DFT results

* Zr3Ge2 (P4/mbm): DFT (PBE) total magnetic moment per atom 0.00 μ_B/atom
* TaHfSi (P$\bar{6}$2m): DFT (r2SCAN) total magnetic moment per atom 0.00 μ_B/atom
* A15 V$_3$Ge (Pm$\bar{3}$n): DFT (PBE) total magnetic moment per atom 0.00 μ_B/atom
* Mg$_3$Li$_2$K$_2$H$_{10}$ (I4/mmm): DFT (PBEsol) total magnetic moment per atom 0.00 μ_B/atom
* Al$_4$IrRh$_2$Ni (P4/mmm): DFT (r2SCAN) total magnetic moment per atom 0.00 μ_B/atom
* PtTeCl (P21/c): r²SCAN+rVV10 total magnetic moment per atom 0.00 μ_B/atom
* FeMn$_3$Nb$_2$ (P6$_3$/mmc): DFT (r2SCAN) total magnetic moment per atom 0.00 μ_B/atom
* ordered Rb$_{0.5}$Na$_{0.5}$BeAs (P$\bar{3}$m1): DFT (r2SCAN) total magnetic moment per atom 0.00 μ_B/atom
* CrSiN2 (No. 122): r²SCAN+rVV10 total magnetic moment per atom 0.00 μ_B/atom
* H$_5$BNCl (Cmc2$_1$): r²SCAN+rVV10 total magnetic moment per atom 0.00 μ_B/atom
* Ni$_2$LaB$_6$ (Immm): DFT (r2SCAN) total magnetic moment per atom 0.00 μ_B/atom
* TaIr4Cu5 (P4/mmm): DFT (PBE) total magnetic moment per atom 0.00 μ_B/atom
* cubic SnCsCl$_3$ (Pm$\bar{3}$m): r²SCAN+rVV10 total magnetic moment per atom 0.00 μ_B/atom
* AgMg$_2$La (F$\bar{4}$3m): DFT (r2SCAN) total magnetic moment per atom 0.00 μ_B/atom
* V$_3$FeO$_6$ (R3): r²SCAN+U total magnetic moment per atom 0.10 μ_B/atom
* body-centered cubic Tc: DFT (r2SCAN) total magnetic moment per atom 0.00 μ_B/atom
* moncheite (PtTe$_2$): vdW-DF-cx total magnetic moment per atom 0.00 μ_B/atom
* HgAgSbSe$_2$S (Cmc2$_1$): r²SCAN+rVV10 total magnetic moment per atom 0.00 μ_B/atom
* TaAl$_3$CuN$_5$ (R3m): hybrid DFT (HSE06) total magnetic moment per atom 0.00 μ_B/atom
* CoLiGeO$_4$ (P4$_1$22): r²SCAN+U total magnetic moment per atom 0.00 μ_B/atom
* Ca$_3$GeN (Pm$\bar{3}$m): r²SCAN+rVV10 total magnetic moment per atom 0.11 μ_B/atom
* Ca2LaAu (Pmn21): DFT (r2SCAN) total magnetic moment per atom 0.10 μ_B/atom
* BaSrCdP2 (Cmc21): HSEsol total magnetic moment per atom 0.00 μ_B/atom
* Mo$_2$SeI$_2$ (P1): DFT (r2SCAN) total magnetic moment per atom 0.00 μ_B/atom
* KGdSe$_2$O$_8$ (P$\bar{3}$m1): DFT (r2SCAN) total magnetic moment per atom 0.58 μ_B/atom
* CaMg(CO3)2 (R32): hybrid DFT (HSE06) total magnetic moment per atom 0.00 μ_B/atom
* GdRb$_3$F$_6$ (P$\bar{3}$m1): r²SCAN+rVV10 (remark: the magnetic order is undecided) total magnetic moment per atom 0.70 μ_B/atom
* Cr$_3$Rb$_2$O$_6$ (P$\bar{3}$1m): r²SCAN+U (remark: the magnetic order is undecided) total magnetic moment per atom 0.73 μ_B/atom
* As2Te (P-3m1): r²SCAN+D4 total magnetic moment per atom 0.00 μ_B/atom
* BeBaO$_2$ (I$\bar{4}$2d): hybrid DFT (HSE06) total magnetic moment per atom 0.00 μ_B/atom
* PtS (P42/mmc): HSE06+D3 total magnetic moment per atom 0.00 μ_B/atom
* Hf$_2$Co$_3$F$_{15}$ (P2/m): r²SCAN+U total magnetic moment per atom 0.00 μ_B/atom